First-principles data

NaLiGe$_{4}$O$_{9}$ [Pca2$_{1}$] was studied in DFT (r2SCAN), where its electron effective mass along c equals 0.39 mₑ, its m$_{e}$* along a equals 0.42 mₑ and its electron m* (∥ b) equals 0.43 mₑ.
Lu$_{2}$TiO$_{5}$ [Pnma] was studied in DFT (r2SCAN), where its electron m* (∥ b) equals 1.7 mₑ and its electron effective mass along c equals 1.8 mₑ.
Within r2SCAN+rVV10, KYZnTe$_{3}$ [Cmcm] is found to have a m$_{e}$* along a of 0.24 mₑ, an electron effective mass along c of 1.2 mₑ and an electron m* (∥ b) of 1.5 mₑ.
Within r2SCAN+rVV10, AgSeF5 [Pnma] is found to have a m$_{e}$* along a of 1.2 mₑ, an electron m* (∥ b) of 1.5 mₑ and an electron effective mass along c of 1.6 mₑ.